- NbGe [P213], dilute Ru solute: r²SCAN enthalpy of solution of Ru -0.31 eV, ruthenium solution energy E_sol at saturation 0.40 eV, misfit volume of Ru -6.1 Å^3
- Ti2GeSi3 [Pmmn], dilute Ru solute: r²SCAN enthalpy of solution of Ru -0.26 eV, ruthenium solution energy E_sol at saturation 1.34 eV, misfit volume of Ru 1.1 Å^3
- ScTi3N4 [Cmmm], ruthenium dissolved at low concentration: r²SCAN enthalpy of solution of Ru 1.63 eV, ruthenium solution energy E_sol at saturation 1.63 eV, misfit volume of Ru 0.1 Å^3
- Hf6C [P-31m], ruthenium dissolved at low concentration: r²SCAN enthalpy of solution of Ru 0.69 eV, ruthenium solution energy E_sol at saturation 2.42 eV, misfit volume of Ru -10.0 Å^3
- Fe3Co7 [C2/m], ruthenium dissolved at low concentration: r²SCAN enthalpy of solution of Ru 0.34 eV, ruthenium solution energy E_sol at saturation 0.34 eV, misfit volume of Ru 3.4 Å^3
- ScHf6N8 [Fm-3m], ruthenium dissolved at low concentration: r²SCAN enthalpy of solution of Ru 1.07 eV, ruthenium solution energy E_sol at saturation 1.07 eV, misfit volume of Ru -3.8 Å^3